Simulation summary

DD-PBE0 run on Y2S2Te [P-3m1, No. 164] finished: calculated band gap = 2.34 eV